DFT results

## SiH₂I₂ on nickel-terminated δ-Ni₂Si(100) (axes b < a < c) with a pre-existing PF₃ coverage of 2.9 per nm², 1.05 nm² cell
rev-vdW-DF2 results
remark: this method missed its lab check on clean surfaces; the layer rearranges into a higher form than its reference, and a lower one may exist; a pose with a barely broken bond is lower; an adsorbate has partly split; an adsorbed state may be short-lived; it may split as it lands
adsorption energy E_ads (negative = bound): -2.26 eV
weakening of adsorption relative to the clean surface (positive if weaker): 0.37 eV

## NiCp(NO) adsorbed on Al/Ni-terminated NiAl(110) precovered with 2.1 CH3CH(CH2)CH3 per nm², 0.94 nm² cell
r²SCAN+rVV10//rev-vdW-DF2 results
remark: the same calculation in rev-vdW-DF2 missed its lab check on clean surfaces
adsorption energy E_ads (negative = bound): -2.82 eV
weakening of adsorption relative to the clean surface (positive if weaker): -0.32 eV

## surface-bound SiH₃N(C(CH₃)(NCH(CH₃)₂))(CH(CH₃)₂) on the Cu(111) slab
rev-vdW-DF2 results
remark: this method missed its lab check; a lower, chelated state may have been missed
adsorption energy E_ads (negative = bound): -0.90 eV
E_f (vs. CH₄(g), NH₃(g), SiH₄(g), H₂(g)): 5.58 eV

## AlH(CH3)2 adsorbed on Al/Ru-terminated RuAl(110)
r²SCAN+rVV10//rev-vdW-DF2 results
remark: the same calculation in rev-vdW-DF2 missed its lab check; some starts fell apart, so it may be short-lived; the slab's lower magnetic state isn't used
adsorption energy E_ads (negative = bound): -3.19 eV
formation energy referenced to solid Al and gas-phase CH₄ and H₂: -1.24 eV

## H₂ adsorbed on the Ru/Si-terminated (110) facet of RuSi with CsCl-type structure at an Cl precoverage of 8.2 per nm², 0.97 nm² cell
r²SCAN+rVV10//rev-vdW-DF2 results
remark: the same calculation in rev-vdW-DF2 missed its lab check on clean surfaces; the layer rearranges into a higher form than its reference, and a lower one may exist; the layer has a lower arrangement that the search missed; the search may have missed a lower arrangement of the layer
adsorption energy E_ads (negative = bound): -0.16 eV
weakening of adsorption relative to the clean surface (positive if weaker): 0.32 eV

## HNMe2 adsorbed on bare Si(111), with adatoms and rest atoms (2×2), coverage 0.65 per nm², intact
ωB97M-V//r²SCAN+rVV10 results
remark: the same calculation in r2SCAN+rVV10 missed its lab check
adsorption energy (negative if bound): -1.55 eV

## WCl₅ on silicon-terminated tetragonal WSi₂(112) with a pre-existing N(CH₃)₂ coverage of 3.2 per nm², 1.24 nm² cell
RPBE//rev-vdW-DF2 results
remark: the same calculation in rev-vdW-DF2 missed its lab check on clean surfaces
adsorption energy E_ads (negative = bound): 0.78 eV
weakening of adsorption relative to the clean surface (positive if weaker): 2.10 eV

## SiCl3F adsorbed on Ni/Si-terminated NiSi(010) (axes b < a < c)
rev-vdW-DF2 results
remark: this method missed its lab check
adsorption energy E_ads (negative = bound): -0.38 eV
E_f (vs. HF(g), SiH₄(g), HCl(g), H₂(g)): -4.01 eV

## SiH3(NMe2) adsorbed on AlN(10-10), with one OH on each top Al and one H on each top N, coverage 1.08 per nm², intact
RPBE-D3//r²SCAN+rVV10 results
remark: not checked against measurements; the surface is metastable, as it has a lower form
adsorption energy (negative if bound): -0.52 eV

## atomic Cl on Si-terminated IrSi(011) (b < a < c setting) with 5.1 F per nm² preadsorbed, 1.57 nm² cell
RPBE//rev-vdW-DF2 results
remark: the same calculation in rev-vdW-DF2 missed its lab check on clean surfaces
adsorption energy E_ads (negative = bound): -2.18 eV
weakening of adsorption relative to the clean surface (positive if weaker): 1.11 eV

## cyclo[CH₂CH₂CH₂CH₂CH₂] adsorbed on the mixed Al/Cu termination of η2-CuAl(001), axes labelled b < c < a
RPBE//rev-vdW-DF2 results
remark: the same calculation in rev-vdW-DF2 missed its lab check
adsorption energy E_ads (negative = bound): 0.19 eV
E_form using CH₄ gas and H₂ gas as references: 4.30 eV

## SiH₃Cl on the Si-terminated TiSi₂(111) slab (Strukturbericht C54, initial F adatom density 15.4 per nm²), 1.36 nm² cell
optB88-vdW//rev-vdW-DF2 results
remark: the same calculation in rev-vdW-DF2 missed its lab check on clean surfaces; the surface itself rearranges; the layer rearranges into a lower form than its reference; the layer has a lower arrangement that the search missed; may include a further rebuilding of the surface
adsorption energy E_ads (negative = bound): -0.38 eV

## SiMe3(NHSiMe3) adsorbed on amorphous HfO2 with 6.7 F per nm², coverage 0.84 per nm², intact
HSE06-D3//r²SCAN+rVV10 results
remark: not checked against measurements; one small patch, and a learned potential made the glass; the surface is metastable, as it has a lower form
adsorption energy (negative if bound): -1.66 eV

## HBr on θ = 0.25 ML O (fcc hollows, 2×2) on Pt(111), coverage 0.94 per nm², intact
RPBE results
remark: not checked against measurements; at best metastable, as a reacted form is lower in r2SCAN+rVV10
adsorption energy (negative if bound): -0.04 eV

## CH₃CH(CH₃)OH adsorbed on the Mo(110) surface with 2.3 preadsorbed Cp ligands per nm², 1.75 nm² cell
rev-vdW-DF2 results
remark: this method missed its lab check on clean surfaces
adsorption energy E_ads (negative = bound): -0.81 eV

## atomic N adsorbed on bare tetragonal SrTiO3(001), SrO-ended, coverage 0.83 per nm²
ωB97M-V//r²SCAN+rVV10 results
remark: not checked against measurements; the real surface's reconstruction is left out; a bond of the surface opens
adsorption energy (negative if bound): -2.12 eV
adsorption energy referenced to half a gas-phase N₂ molecule: 2.89 eV